Na2DyReO6 [P21/c] was studied in PBE0 (remark: 4f levels left out), where its calculated band gap equals 3.94 eV.

UAgTlS3 [Cmcm, No. 63] was studied in r2SCAN+rVV10, where its net moment equals 0.33 μB/atom.

Experiment gives Mo3Ni2Li2O12 (Pnma) a density of 4.36 g/cm³ (single crystal). lyonsite-type Mo3Ni2Li2O12 was studied in r2SCAN+U, where its density equals 4.42 g/cm³ and its energy above competing phases equals -6 meV/atom.

Within the study of doping limits (r2SCAN+rVV10, against HSE06's band edges), stannite SnMgCu2Se4 is found to have a p-type doping limit above the valence-band top of 0.12 eV and a n-type doping limit below the conduction-band bottom of 0.36 eV.

Within r²SCAN, a H interstitial in Pt4SmB [P6/mmm, No. 191] (remark: 4f moments left out) is found to have a binding energy of one added H atom of -0.24 eV, a volume that one added H atom takes up of 3.6 Å³ and a change of the cell's net moment with one H atom added of 0.00 μB.

Bi17RhMg18CaNa17 [Pmm2, No. 25] was studied in r2SCAN+rVV10 (remark: the magnetic order is undecided), where its largest atomic moment equals 0.12 μB and its magnetisation equals 0.01 T.

Within r²SCAN, Mg2Hf5O12 [P1] is found to have a volume of 11.4 Å³/atom.

the (103) AlLiGeO4 surface [P4122, No. 91] was studied in r²SCAN, where its surface energy equals 1.56 J/m2.